Calculated properties

Cs2TlCl3 (space group No. 167); r²SCAN+rVV10; Vzz at the Cl nucleus 3.01 ×10²¹ V/m²; EFG asymmetry parameter η at the Cl site 0.31; absolute value of eQV_zz/h at the chlorine nucleus 5.94 MHz; highest NQR transition frequency for Cl 3.02 MHz
C5H10F2N2 (space group No. 15); r²SCAN+rVV10 shifted to the HSE06 gap; RI (long-wavelength limit) 1.55; high-frequency relative permittivity 2.40; optical constant n at 589 nm 1.56; birefringence Δn at long wavelengths 0.035; birefringence at 589 nm 0.036; Abbe coefficient 74
ordered Sr0.5Ca0.5LaSe2 (space group No. 10); r²SCAN+rVV10; average Bader volume of Sr 18.7 Å^3; average Bader volume of Ca 14.3 Å^3; average Bader volume of La 23.7 Å^3; average Bader volume of Se 35.8 Å^3
KAuHfTe3 (space group P21/m); r²SCAN+rVV10; minimum Au–Te interatomic distance 2.71 Å; minimum Hf–Te interatomic distance 2.82 Å; minimum K–Te interatomic distance 3.47 Å
ScPt2In2 (space group No. 59); r2SCAN; lightness in the CIE L*a*b* color space 77; a* -4; b* value 7; C*ab 8
SrErF5 (space group C2/c); r2SCAN; effective mass of electrons 0.73 m₀
ScNbB4 (space group Immm); r2SCAN; Sc 3d partial density of states at the Fermi level per eV per Sc atom 0.17; Nb 4d partial density of states at the Fermi level per eV per Nb atom 0.40; B 2p partial density of states at the Fermi level per eV per B atom 0.045
KYCu2O4 (space group No. 123); r²SCAN+U; Vzz at the K nucleus -3.12 ×10²¹ V/m²; EFG asymmetry parameter η at the K site 0.00; absolute value of eQV_zz/h at the potassium nucleus 4.55 MHz; highest NQR transition frequency for K 2.28 MHz; Vzz at the Y nucleus -2.12 ×10²¹ V/m²; EFG asymmetry parameter η at the Y site 0.00
Ba2ZnSn3 (space group No. 25); r2SCAN; DOS at EF 0.43 per eV per atom
NbNi6Ga (space group No. 187); r2SCAN; average partial charge on niobium by Bader partitioning 1.23 e; average partial charge on nickel by Bader partitioning -0.29 e; average partial charge on gallium by Bader partitioning 0.51 e
C15H15BrO3 (space group P21); r²SCAN+rVV10; occupation n_4p per Br atom 5.0; band center ε_4p − E_VBM of occupied Br states -2.16 eV
Ni9Zn2Sn (space group No. 123); r²SCAN + SOC; magnetocrystalline anisotropy energy per unit volume 0.20 MJ/m³; magnetocrystalline anisotropy (MCA) 0.022 meV per magnetic atom; magnetocrystalline anisotropy field μ₀H_A 1.8 T; κ (magnetic hardness) 1.77; theoretical (BH)_max 16 kJ/m³; spin-only saturation magnetization μ₀M_s 0.28 T
LaAu2Al (space group No. 166); r2SCAN; La 5d partial density of states at the Fermi level per eV per La atom 1.11; La 4f partial density of states at the Fermi level per eV per La atom 0.12; Au 5d partial density of states at the Fermi level per eV per Au atom 0.092; Al 3p partial density of states at the Fermi level per eV per Al atom 0.84
HgCrSbCl6 (space group No. 149); r²SCAN+U+rVV10; spacing between the uppermost valence band and the next one of like spin 0.07 eV
Sc2MgTiC (space group No. 123); r2SCAN; computed electronic band gap 0.00 eV
elpasolite Na2LiAlH6; r2SCAN; highest NQR transition frequency for H 0.039 MHz
Rb2Cu(CO3)2 (space group C2/m); r2SCAN; electron effective mass for density of states calculations 13 m₀; effective DOS Nc (T = 300 K) 1.1e+21 cm⁻³; spacing of the two lowest conduction bands in the spin channel of the CBM 2.89 eV; hole mass 3.7 m₀; hole density-of-states effective mass 10 m₀; effective DOS Nv (T = 300 K) 8.1e+20 cm⁻³
LiAc2CoO6 (space group No. 139); r²SCAN+U; effective mass of electrons 3.50 m₀
GaPH4Cl4 (space group No. 88); r²SCAN+rVV10; minimum P–H interatomic distance 1.39 Å; minimum Ga–Cl interatomic distance 2.18 Å
Ti4VIr3 (space group No. 47); r2SCAN; average Bader volume of Ti 9.6 Å^3; average Bader volume of V 13.9 Å^3; average Bader volume of Ir 21.8 Å^3
Ca2AgAu4Ge3 (space group No. 115); r2SCAN; spectral extent of optical hyperbolicity 0.00 eV; mean interband ε″ (800–2500 nm) 31
Ba2Ir2ZnSn3 (space group No. 8); r2SCAN; mean atomic volume 26.0 Å^3/atom
VCo2Pd (space group No. 166); r2SCAN; magnetization M 0.28 μ_B/atom
RuW2Se4 (space group No. 2); r2SCAN; mh at 8° to [001] 0.66 m₀; hole effective mass mh* at 13° from the b* axis 0.92 m₀; hole effective mass at 8° from the a* axis 1.6 m₀
Li2CdNiF6 (space group No. 146); r²SCAN+U; magnetic moment at the Ni site 1.75 μ_B
V6GaSn (space group No. 200); r2SCAN; occupation n_3d per V atom 4.0; centroid of the occupied V 3d PDOS (EF = 0) -1.48 eV; occupation n_4s per Ga atom 1.2; centroid of the occupied Ga 4s PDOS (EF = 0) -7.11 eV; occupation n_4p per Ga atom 2.8; centroid of the occupied Ga 4p PDOS (EF = 0) -2.69 eV
MgZr4Ir5 (space group No. 123); r2SCAN; average Bader volume of Mg 5.3 Å^3; average Bader volume of Zr 12.4 Å^3; average Bader volume of Ir 23.7 Å^3
Sc3InS6 (space group No. 146); r2SCAN; average partial charge on scandium by Bader partitioning 1.90 e; average partial charge on indium by Bader partitioning 1.47 e; average partial charge on sulfur by Bader partitioning -1.19 e
GdCrSO6 (space group No. 163); r²SCAN+U; magnetization M 0.00 μ_B/atom
TlTi2Te4 (space group No. 12); r²SCAN+rVV10; minimum Ti–Te interatomic distance 2.77 Å; minimum Tl–Te interatomic distance 3.41 Å
ScCuAu2 (space group No. 59); r2SCAN; optical dielectric constant (real part, 633 nm) -6.1; imaginary part of the dielectric function at 633 nm 12
MnPd3Ga (space group No. 15); r2SCAN; DOS at EF 0.33 per eV per atom